First-principles data

At the SevenNet-l3i5 (machine-learned potential) level, the H_i× defect in tetragonal Hf1 Zn8 (I4/mmm) (27-atom simulation cell, Hf-rich chemical potentials) shows a defect formation energy of 0.3 eV.
At the r²SCAN level, the Pt_Ca× defect in monoclinic Ca2 Pd1 Pt8 Sr1 (C2/m) (36-atom simulation cell, with respect to the elemental phases) shows a defect formation energy of 3.5 eV.
At the GGA-PBEsol level, a neutral Y vacancy in SrYCuS3 (Cmcm) (36-atom cell, from the pure elements) shows a defect formation energy of 7.8 eV.
At the HSE level, the Ir_Ca× defect (8-fold site) in tetragonal Ca2 Ga1 Ir2 Si1 (P4mm) (24-atom simulation cell, with respect to the elemental phases) (remark: doubtful: it includes the strain energy of another functional's geometry) shows a defect formation energy of 2.5 eV.
At the DFT-LDA level, the Mg_Rh× defect in rhombohedral Mg1 O8 Rh3 Zn2 (R-3m) (28-atom simulation cell, with respect to the elemental phases) (remark: doubtful: it includes the strain energy of another functional's geometry) shows a defect formation energy of -3.8 eV.
According to r²SCAN, the v_O× defect (site 3 of 5) in monoclinic Lu2Si2O7 (lutetium disilicate) (P2_1/m) (44-atom simulation cell, with respect to the elemental phases) has a defect formation energy of 5.9 eV.
At the r²SCAN level, the W_Pt× defect in orthorhombic Co1 Pt1 W1 (Imm2) (27-atom simulation cell, with respect to the elemental phases) shows a defect formation energy of 1.3 eV.
At the r2SCAN+D3(BJ) level, the v_S× defect (site 2 of 5) in trigonal Nb1 S5 Se3 W3 (P3m1) (36-atom simulation cell, with respect to the elemental phases) shows a defect formation energy of 3.8 eV.